Simulation summary

HSEsol run on rock-salt AlP (Fm-3m) finished: theoretical band gap = 0.00 eV [experimental value: AlP (zincblende, F-43m): band gap = 2.45 eV (298 K, indirect)]